Computed values

1. Si: the Si(001) surface with 1 B, 1 Cl and 3 H added, and 1 Si removed, structure 528df9: PBEsol energy from the start -0.27 eV
2. SiC: 4H-SiC with 1 N and 1 H added, structure 9fb516: r²SCAN energy from the start -3.07 eV
3. HfO2: monoclinic HfO2 with 1 Ti added, and 1 Hf and 1 O removed, structure 2f652e: PBEsol energy from the start -0.37 eV
4. SiO2: α-quartz with 2 C, 1 N and 1 H added, and 2 Si removed, structure e9a594: PBEsol energy from the start -0.17 eV
5. GaN: GaN with 3 Be and 2 H added, and 3 Ga removed, in charge state −1, structure 4c6161: PBEsol energy from the start -1.50 eV
6. AlN: AlN with 1 C and 3 O added, and 1 Al and 2 N removed, in charge state −1, structure 5c9ffa: PBEsol energy from the start -7.35 eV
7. WS2: monolayer WS2 with 1 S and 3 H added, structure fbff62: r²SCAN energy from the start -1.75 eV
8. MoS2: monolayer MoS2 with 1 H added and 3 Mo removed, structure fb6acd: r²SCAN energy from the start -2.88 eV
9. BN: monolayer hexagonal BN with 1 B, 1 F and 1 O added, and 2 N removed, structure e18076: PBEsol energy from the start -0.36 eV